A Zn atom (with a share of the trapped electrons; neighbours O at 1.94, 2.04 and 2.42 Å; nearest metal Ga at 2.49 Å; 1.68 Å from the defect) at an O vacancy (charge 0; the missing O was bonded to 1 Ga and 2 Zn; nearest metals Zn at 1.7 Å, Ga at 1.9 Å, Zn at 2.5 Å, Zn at 3.3 Å and Ga at 3.8 Å) in low-density a-InGaZnO₄ (ρ = 5.53 g/cm³) was studied in DFT (r2SCAN) (remark: a learned potential made the glass; it may ionize in a larger cell), where its s-electron gain inside the atomic sphere vs. the same atom with no defect equals 0.05.